DFT results

| Formula | Symmetry | System | Functional | Remark | Result |
|---|---|---|---|---|---|
| gaseous GaCl2(NSi2H6) | - | name: dichloro(disilylamido)gallium | PBE0-D3(BJ)//ωB97X-D3(BJ) | - | vertical ionization energy 9.78 eV |
| monoclinic HfO₂ | - | copper interstitial, M_tot = 0 μ_B at q = +1, M_tot = 1 μ_B at q = 0 | DD-r2SCAN | one charge is never the lowest (negative U); the host also self-traps holes; such values missed their lab check | vertical optical emission energy, defect to valence band, charge 0 before capture 4.20 eV |
| As2 Se3 | C2/m, No. 12 | silicon replacing arsenic, 4i Wyckoff site, 6 Se neighbours, mean distance 2.68 Å | r2SCAN+rVV10 | - | Bader charge of the Si atom in charge state +1 1.78 e |
| the aqueous cleavage of the Si-H bond of Si(OH)3-H by HF2⁻ | - | 3 further explicit waters, etchant at 1 mol/L, associative path | r2SCAN-D4/SMD//B3LYP-D4 | this method missed its lab check | G_rel of the reactant complex (RC) at 25 °C, with the infinitely separated reactants set to zero -3.6 kJ/mol; ΔG‡(TS1) vs. separated reactants (Si–F formation + H transfer, 25 °C) 35.3 kJ/mol; Gibbs free energy change for forming the intermediate adduct from the separated reactants at 25 °C 19.5 kJ/mol; ΔG_TS2 (Si-H breaking + H transfer, T = 25 °C, relative to the free reactants) 37.0 kJ/mol; G(product complex) − G(separated reactants) at 25 °C -100.8 kJ/mol |